When the (3 1 0)-plane anti-phase boundary produced by a 1/2[1 -1 1] translation in OsAl (structure type CsCl) is calculated with r²SCAN, the excess volume per area is 0.09 Å, the shortest Al-Al distance is 2.74 Å, the shortest Al-Os distance is 2.52 Å and the shortest Os-Os distance is 2.60 Å.